Q: What does r2SCAN+rVV10 give for Mn_5 cluster on bare TiSi2(001) with the C54 (Strukturbericht) structure (remark: the thin slab distorts; the surface is metastable, as it has a lower form; this method missed its lab check; reactions weren't searched for, so a lower one may exist)?
A: The energy of the surface-bond-breaking configuration relative to the lowest-energy intact configuration is -1.95 eV.